DFT results

a single Mn adatom on monolayer WSe2 under 3% of biaxial tension; r2SCAN+rVV10 (remark: may depend on the cell and k-mesh); shortest adatom–Se bond length at the global-minimum site: 2.64 Å; zad − z_top(clean) at the lowest-energy site: 1.69 Å; Bader partial charge at the energetically preferred site: 0.69 e; absolute Hirshfeld spin moment of the adatom at its most stable site: 5.37 μ_B
a single Sn adatom on monolayer 1T-PtSe2; r2SCAN+rVV10 (remark: relaxed in another spin state, of nearly the same energy; may depend on the cell and k-mesh); adatom–Se bond length (shortest) at the lowest-barrier diffusion transition state: 2.75 Å; height above the topmost atom of the clean surface at the saddle point of the lowest-barrier hop: 2.07 Å; q_Bader at the saddle point of the easiest hop: 0.60 e; adatom spin moment magnitude (Hirshfeld) at the lowest-barrier hopping saddle point: 0.60 μ_B